LiHoSe2 (R-3m), (11-20) surface, 4.0 Å film / PBEsol / specific surface energy: 0.67 J m-2
CoLaGe3 (I4mm) / r2SCAN+rVV10 / average DOS within approximately ±0.2 eV of the Fermi level: 0.351 states/eV per atom
Al6CuNi3Pt2 (Cm), Co at the Pt position (next to 8 Al, 1 Cu, 4 Ni and 1 Pt), 1 in 6 / PBEsol / average DOS within approximately ±0.4 eV of the Fermi level: 0.351 states/eV per atom
AuPd2Sc3Mg3 (P-62m) / PET-OMat-S (machine-learned potential) / minimum optical phonon frequency ω_min at the Γ point (imaginary modes negative): 77.65 cm-1
Pd2YSb, (11-20)-oriented slab, about 11 Å thick (on the ordered crystal's own axes) / PBEsol / average DOS within approximately ±0.2 eV of the Fermi level: 0.595 states/eV per atom
Ba4Bi2O (I4mm), (100) surface, 7.8 Å film / r2SCAN / workfunction: 2.70 eV
SrCoO2Br (Cmcm), Te substituting for Br, 1 in 6 / r2SCAN+rVV10 / average DOS within approximately ±0.4 eV of the Fermi level: 0.124 states/eV per atom / spin polarization P close to the Fermi level: -39.51 % / net magnetic moment of the simulation cell (spin only): 11 Bohr magnetons / largest atomic spin magnetic moment: 1.759 Bohr magnetons
Cu2RuHf3 (P4/mmm) / optB88-vdW (remark: doubtful: it includes the strain energy of another functional's geometry) / E_form: -0.35 eV/atom
V3Ga2 (P4/mbm), (100) surface, 13.0 Å film / BEEF-vdW (remark: doubtful: it includes the strain energy of another functional's geometry) / specific surface energy: 2.25 J m-2
Zn4Sc3La (P4/mmm), neutral missing Sc atom (site 2 of 3), 32-atom cell, from the pure elements / PBEsol / ΔEf: 1.70 eV
Ba2SrCa (F-43m), neutral Ba-on-Ca antisite, 32-atom cell, from the pure elements / SG4 / ΔEf: 0.02 eV
Sn2In3Ca3 (Cmcm), (001) slab, 16.3 Å film / PBEsol / average DOS within approximately ±0.2 eV of the Fermi level: 0.518 states/eV per atom
Tl5BiSe4 (C2/m) / PBEsol (remark: doubtful: the gap is so narrow that the bands may be crossed or inverted) / theoretical lowest direct bandgap: 0.408 eV
RhPtNi2 (P4mm), (110) surface, 7.5 Å film / r2SCAN / magnetic moment per atom: 0.76 Bohr magnetons per atom
GaInCu2S4 (I-42m), Pb at the Cu position, 1 in 8 / mBEEF / theoretical largest energy gap near the Fermi level: 0.579 eV / theoretical occupied-unoccupied gap: 0.000 eV
InCdAsS (R3m) / r2SCAN / E_form: -0.59 eV/atom
Ir2BaAs2 (I4/mmm), (100) slab, 8.1 Å film / HSE06 / theoretical band gap Eg: 0.00 eV
rutile VO2 (P4_2/mnm), (101) slab, 7.2 Å film / PBEsol / specific surface energy: 1.09 J m-2
IrFe8 (I4/mmm) / PBEsol / bulk modulus B: 214 GPa
ordered Ga0.5Al0.5As (P-3m1), Si at the Ga position, 1 in 9 / optB88-vdW (remark: doubtful: it includes the strain energy of another functional's geometry) / substitution energy E_sub: 0.60 eV
Ti3C2O (C2/m), (010) surface, 9.1 Å film / r2SCAN+D3(BJ)-ATM / specific surface energy: 2.92 J m-2
Zr2Ti4C5 (R-3m), neutral Zr-on-Ti antisite defect (site 1 of 2), 33-atom cell, from the pure elements / HSE06 (remark: doubtful: it includes the strain energy of another functional's geometry) / ΔEf: 0.37 eV
ZrCuP2 (P4/nmm), (100) slab, 3.6 Å film / BLYP (remark: doubtful) / average DOS within approximately ±0.2 eV of the Fermi level: 0.530 states/eV per atom
GaSb, Cu at the Ga position, 1 in 16 / AM05 (remark: doubtful: it includes the strain energy of another functional's geometry) / substitution energy E_sub: 0.68 eV
IrLaCa (Pnma), Sr at the Ca position, 1 in 8 / r2SCAN / lattice parameter a: 8.224 Å / b lattice parameter: 4.491 Å / length of lattice vector c: 8.789 Å / average distance from the dopant site to its 13 nearest neighbors: 3.548 Å / relative change in mean atomic volume: 0.944 %
Nb2RhS6 (C2/m), sheet, 1 layer / LDA (remark: doubtful) / workfunction: 6.16 eV
PdCrP, (10-10)-oriented slab, about 11 Å thick, with Mo for the outermost Cr / PBEsol / mean NN distance: 2.359 Å / vertical distance between the top and bottom atoms: 9.338 Å / first-neighbor distance from a substitutional site to the film's host atoms: 2.361 Å
ordered Si0.5Sn0.5 (P1), As at the Sn position (next to 2 Si and 2 Sn), 1 in 16 / r2SCAN / substitution energy E_sub: 0.00 eV
Y2TiInN (P4/mmm) / PBEsol / average DOS within approximately ±0.4 eV of the Fermi level: 0.677 states/eV per atom / spin polarization P close to the Fermi level: 15.05 % / Voigt–Reuss–Hill shear modulus: 68.38 GPa / E_Hill: 168.7 GPa / second-order elastic constant C11: 199.8 GPa / second-order elastic constant C12: 21.59 GPa
RhHfSi (Pnma), (100) slab, 12.9 Å film / r2SCAN+SOC / average DOS within approximately ±0.2 eV of the Fermi level: 0.532 states/eV per atom
MnCrV3 (C2/c), Re at the Mn position, 1 in 6 / SOGGA / average DOS within approximately ±0.4 eV of the Fermi level: 0.807 states/eV per atom
KBaVF6 (P3m1) / PBEsol+U / largest atomic spin magnetic moment: 1.876 Bohr magnetons